First-principles data

Formula & System & Functional & Remark & Al 2p3/2 relative binding energy (substrate line set to zero) [eV] \\
\hline
(0001)-oriented α-Al$_{2}$O$_{3}$ with its surface hydroxylated to 15.3 bridging OH per nm² & surface Al atom (bonded to 5 O; 1.4 Å below the adsorbate-free surface's top heavy atom) beside the adsorbed product of the step O-H* + WCl5 → O-WCl4* + HCl, coverage 0.73 per nm² & PBEsol ΔSCF on r2SCAN+rVV10 geometries & its lab check passed, but had no case like this; the product may have lower forms & 0.52 \\